Computed values

Calculations on the step in which adsorbed CCHCHCHCCHCHC and adsorbed O react to give adsorbed CCHCHCCCHCHC and adsorbed OH on Pt(111) with harmonic transition-state theory on optB88-vdW//rev-vdW-DF2 (remark: the same calculation in rev-vdW-DF2 missed its lab check on barriers) yield a log10 of the site-normalized forward rate constant in s⁻¹ at unit coverages, 200 °C of 3.4, a log10 of the site-normalized forward rate constant in s⁻¹ at unit coverages, 300 °C of 5.1, a log10 of the site-normalized forward rate constant in s⁻¹ at unit coverages, 400 °C of 6.3 and a log10 of the reverse reaction rate per site in s⁻¹ at unit coverages and 300 °C of 4.0.

With DD-PBE0 on HSE06 geometries, we obtain for Ru on Al's site in α-Al2O3 [R-3c] (charge -2, spin 1/2, about C1 symmetry, nucleus: O with 4 Al at 1.84 to 2.02 Å, 4.77 Å from the atom with the most spin) (remark: this charge is never the stable one) an isotropic ¹⁷O hyperfine constant A_iso of -5.12 MHz, an axial component of the ¹⁷O hyperfine tensor, (A∥ − A_iso)/2 of -0.67 MHz, a ¹⁷O NQCC of 3.49 MHz and a N↑ − N↓ in the atom's Voronoi cell of 0.004 electrons.

Calculations on the transition state of the gas-phase insertion MoHCp(CO)3 + SiH2 → Mo(SiH3)Cp(CO)3 (singlet PES, step 2/2) with ωB97X-D3(BJ) yield an absolute frequency of the imaginary mode of 724 1/cm and a q_Hirshfeld (first reactant fragment) of 0.17 e.

With DD-r²SCAN, we obtain for interstitial H next to interstitial N in wurtzite GaN [P63mc] (net spin 0 μB at charge +2 and 1 μB at charge +1) (remark: a lower electronic state was found; the pair isn't bound at some charges; such values missed their lab check) an Eem for electron capture at q = +2 (vertical, if radiative) of 2.42 eV and a vertical photoionisation energy for hole release from charge state +2 of 1.27 eV.

With HSE06 on r²SCAN geometries, we obtain for an O atom (bonded to 2 In, 1 Ga and 1 Zn; 2.88 Å from the defect) at an O vacancy holding one H (charge -1; as H on metal; the missing O was bonded to 2 Ga and 1 Zn; nearest metals Ga at 1.5 Å, Ga at 1.5 Å, Zn at 2.1 Å, Zn at 3.5 Å and Zn at 3.6 Å) in amorphous 1:4:1 indium-gallium-zinc oxide (remark: such values missed their lab check; a learned potential made the glass; metals trap two of the electrons, and in HSE06 such forms are almost never as stable as charge +1) a NQCC C_Q for ¹⁷O of 2.13 MHz.

With optB88-vdW//rev-vdW-DF2, we obtain for the reaction Co(tmeda)(C2H5)Cl* → Co(tmeda)Cl* + C2H5* on Co(0001) (tmeda: tetramethylethylenediamine) (remark: the same calculation in rev-vdW-DF2 missed its lab check; the path may rise further; the barrier may be far too high, as the path may not begin at the reactant's lowest pose; only an estimate, as no saddle converged) a transition-state energy relative to the adsorbed reactant of 0.91 eV.

Calculations on the reaction O-Ga(NMe2)2* + H2O → O-Ga(NMe2)(OH)* + HNMe2 (co-reactant's ligand exchange; following O-H* + Ga(NMe2)3 → O-Ga(NMe2)2* + HNMe2; the grafted Ga is bonded to one O and one OH of the surface) on α-cristobalite SiO₂(101) with a single-silanol surface concentration of 4.9 × 10¹⁴ cm⁻² (calculated in a cell of 1.63 square nanometers) with transition-state theory on r²SCAN+rVV10 (remark: this method missed its lab check on barriers; a barrierless path may exist; the products lie above the transition state) yield a log10 of the first-order rate constant in s⁻¹ for barrier crossing from the adsorbed state at 100 °C of 10.2, a log10 of the first-order rate constant in s⁻¹ for barrier crossing from the adsorbed state at 200 °C of 10.7, a log10 of the first-order rate constant in s⁻¹ for barrier crossing from the adsorbed state at 300 °C of 11.1 and a log10 of the first-order rate constant in s⁻¹ for barrier crossing from the adsorbed state at 400 °C of 11.3.

With r2SCAN, we obtain for a S-for-Si substitution in zincblende SiGe (ordered alloy, +1 charge state, Td symmetry) (remark: the cell may be too small) an average distance between the defect S and its 4 neighbouring Ge atoms in a supercell of 64 lattice sites sampled at a single k-point of 2.518 Å and a net spin magnetic moment of 1 μ_B.

With r²SCAN+rVV10, we obtain for a perovskite CaTiO₃/CaZrO₃ (110) superlattice (1/1 cation-layer repeat, stress σ = 0, SG P21/c, axes apc ≤ bpc) (remark: this method missed its lab check) a wavenumber of the soft transverse optical phonon polarised along a of 204 1/cm, a soft-mode wavenumber along b of 147 1/cm, a polar soft-mode frequency ωSM along c of 131 1/cm, a fractional soft-mode contribution to ε_ion along a of 0.13, a soft-mode fraction of the ionic dielectric constant along b of 0.15 and a soft-mode dielectric strength normalised to the sum over all polar phonons (E ∥ c) of 0.17.

Calculations on a Ga atom (bonded to 1 O at 1.84 Å, 1 F at 1.87 Å and 2 As at 2.45 to 2.54 Å; bonded to the added F; 0.6 Å into the In0.5Ga0.5As from the interface) at a Ga dangling bond (backed by two As and one O) with added F (charge 0; at the interface) in a stack of Al₂O₃/cation-terminated In₀.₅Ga₀.₅As(001) with r²SCAN ΔSCF on HSE06 geometries (remark: atoms' shifts narrowly missed their lab check; one small model of the interface; the alloy is an ordered stand-in) yield a Ga 2p binding energy shift with respect to the same atom without the defect of 0.43 eV.

With r²SCAN+rVV10, we obtain for the reaction SiH2Cl* → SiH2* + Cl* (further dissociation; following SiH2Cl2 → SiH2Cl* + Cl*; the grafted Si is bonded to three W of the surface) on bare W(110) (1.13 nm² cell) (remark: not checked against measurements) a reaction energy (ΔE_rxn) of -0.88 eV.

With r2SCAN, we obtain for an extra F atom in amorphous Ru72B28 (mean over cells, at the most stable site) (remark: a most stable site has a host atom moved to another place, and a lower one may have been missed; a learned potential made the glass) a dNN of F of 2.15 Å and a number of host atoms coordinating F of 5.3.